First-principles data

Calculations on C10H12O3 (P-1) with r2SCAN+rVV10 yield a ΔEf of -0.31 eV atom⁻¹.
With r²SCAN, we obtain for intermetallic Mg3Ga8Al3 (Immm) a ΔEf of -0.04 eV atom⁻¹.
With r2SCAN+rVV10, we obtain for KVBr2F4 (C2/m) a ΔEf of -2.41 eV atom⁻¹.
With r²SCAN, we obtain for Zr8MoSn2 (Immm) a ΔEf of -0.24 eV atom⁻¹.
Calculations on K3Np2O5F2 (Cmcm) with r2SCAN+U yield a ΔEf of -3.06 eV atom⁻¹.
Calculations on LaCl2F (C2/c) with r²SCAN yield a ΔEf of -3.35 eV atom⁻¹.
Calculations on Ba3In4 (Immm) with r²SCAN yield a ΔEf of -0.58 eV atom⁻¹.
Calculations on Cs2Pt3USe6 (Fmmm) with r2SCAN+rVV10 yield a ΔEf of -1.04 eV atom⁻¹.